## alpha-titanium sesquioxide, magnesium-for-titanium substitution, 1 in 16
HSE06 results
substitution energy: 0.15 eV

## Nb4VC2N3 (Amm2), neutral V vacancy, 50-atom cell, from the pure elements
PBEsol results
formation energy: 4.90 eV

## Ga₄PAs₂Sb (Amm2, #38), neutral arsenic vacancy, 32-atom cell, from the pure elements
r2SCAN results
formation energy: 2.82 eV

## Au3In3Sn2 (Pmm2)
PET-MAD-S 1.6 (machine-learned potential) results
formation energy: 0.03 eV/atom

## CoPtSe₄ (P2/m, #10)
LDA results
density of states within about 0.2 eV of the Fermi level: 0.331 states/eV per atom

## HfSi₂O₆ (C2/c, #15)
r2SCAN results
formation energy: -3.26 eV/atom

## Au3Cu (Pm-3m), Pd substituting for Cu, 12.5% Pd
PBEsol results
density of states within about 0.4 eV of the Fermi level: 0.302 states/eV per atom

## SrLa₂P (R3m, #160), (112̄0) slab, 6.1 Å film
r2SCAN+rVV10+SOC results
remark: doubtful: it includes the strain energy of another functional's geometry
surface energy: 0.82 J/m2

## CaTiSb2 (R-3m), Ga substituting for Ti, 1 in 7
r2SCAN+SOC results
remark: doubtful: it includes the strain energy of another functional's geometry
substitution energy: 1.97 eV

## La2CrO6 (C2/c), N substituting for O (site 3 of 3), 1 in 24
PBEsol results
net spin moment of the cell: 1 μB
largest spin moment on one atom: 0.732 μB

## Mg₃IrAu₂ (P4/mmm, #123), (101) slab, 15.0 Å film
r2SCAN results
surface energy: 1.48 J/m2

## HgGa₂S₂Se₂ (C2, #5), neutral gallium vacancy (site 2 of 2), 35-atom cell
r2SCAN+D3(BJ) results
net spin moment of the cell: 1 μB
largest spin moment on one atom: 0.325 μB

## Rh2Co (P-3m1), (10-10) surface, 6.8 Å film
r2SCAN+rVV10 results
net magnetic moment: 1.10 μB/atom

## Mg₂VO₃ (Immm, #71), neutral magnesium vacancy, 48-atom cell
r2SCAN results
mean outward shift of the defect site's first shell of neighbours: 0.143 Å
largest shift of a host atom: 0.169 Å

## Sc₄Ni₃Sn (C2/m, #12)
r2SCAN results
volume: 17.3 Å³/atom

## Hg₅SeTe₄ (Cm, #8)
PBEsol results
remark: doubtful: it relaxed to a cell whose proportions differ from the given one's by over 8%
shear modulus (Hill average): 13.11 GPa
Young's modulus (Hill average): 35.71 GPa
elastic constant C11: 67.10 GPa
elastic constant C12: 33.47 GPa
elastic constant C13: 29.36 GPa
elastic constant C33: 70.68 GPa

## Pb₃SnS₄ (P1̄, #2), neutral sulfur vacancy (next to 4 Pb and 2 Sn), 32-atom cell
HSE06 results
calculated widest gap near the Fermi level: 0.501 eV
calculated gap between filled and empty levels: 0.501 eV

## WRhPtNi (I-4m2), Zn substituting for Pt, 1 in 8
r2SCAN+rVV10 results
substitution energy: 0.90 eV

## Au4AgIn3Bi2 (P3m1)
SG4 results
density of states within about 0.4 eV of the Fermi level: 0.381 states/eV per atom

## Hf2O (Pnnm), (010) surface, 8.5 Å film
N12-SX results
remark: doubtful: it includes the strain energy of another functional's geometry
surface energy: 3.05 J/m2

## BeZnSiGeAs₄ (C2, #5)
PBEsol results
hole mass (harmonic mean over directions): 0.178 m_e
energy of mixing from BeZnSi2As4 and BeZnGe2As4 in the C2 structure: 1.139 meV/atom

## Fe₅Al₆ (Immm, #71)
PBEsol+DMFT results
largest lasting moment of a d shell in the paramagnet: 1.613 μB
largest instantaneous moment of a d shell: 2.123 μB
mass enhancement of the quasiparticles: 2.614

## MnPd₃Al₄ (P4/mmm, #123), iron-for-manganese substitution, 1 in 4
r2SCAN results
density of states within about 0.4 eV of the Fermi level: 0.359 states/eV per atom
spin polarisation near the Fermi level: -11.02 %
net spin moment of the cell: 11.49 μB
largest spin moment on one atom: 3.337 μB

## Nb₅Cu₄Si₄ (I4/m, #87), silver-for-copper substitution, 1 in 12
HSE06 results
substitution energy: 1.04 eV

## CsAgCl₂ (P4/nmm, #129), (100) slab, 5.0 Å film
HSE06 results
electron affinity: 2.35 eV

## WMoIrAg (Pmm2), neutral Mo-on-W antisite (next to 6 Ag, 2 Ir and 4 W), 32-atom cell
BEEF-vdW results
density of states within about 0.4 eV of the Fermi level: 0.759 states/eV per atom

## MgCd₃Po₄ (I4̄2m, #121), silver-for-magnesium substitution, 1 in 4
TPSS results
remark: doubtful
net spin moment of the cell: 0.250 μB
largest spin moment on one atom: 0.030 μB

## Zn₃S₂Se (Pm, #6), neutral zinc vacancy (site 6 of 6), 24-atom cell, from the pure elements
r2SCAN results
formation energy: 4.24 eV

## SrLaAgSe3 (P21/m), (100) surface, 15.3 Å film
HISS+SOC results
electron affinity: 3.60 eV

## Au₃Ag (I4/mmm, #139), indium-for-gold substitution (site 1 of 2), 1 in 24
r2SCAN results
lattice constant a: 4.131 Å
lattice constant c: 8.242 Å
mean distance from the doped site to its 12 nearest neighbours: 2.931 Å
change in volume per atom: 0.617 %

## Bi2Te3-type diindium tritelluride, antimony-for-tellurium substitution (6-fold site), 1 in 21
SevenNet-l3i5 (machine-learned potential) results
remark: doubtful: it includes the strain energy of another functional's geometry
substitution energy: 0.63 eV

## TaNbW₂ (P4/mmm, #123), hafnium-for-tantalum substitution, 1 in 8
r2SCAN+SOC results
density of states within about 0.4 eV of the Fermi level: 0.797 states/eV per atom